DFT results

## fluorinated monoclinic HfO2 (001) bearing 7.6 bridge-bonded F/nm², then modified by 5.7/nm² substitutions of 2 F for an O, recoil ejection of HfF from the surface, kick along the outward normal to the group HfF as a whole, which has 2 Hf-O and 5 Hf-F bonds to the surface and whose Hf lies 1.61 Å below the highest atom, 1.06 nm² cell at 0 K
DFT (r2SCAN) results
average QTAIM charge of the O atoms directly bonded to it before the impulse: -1.33 e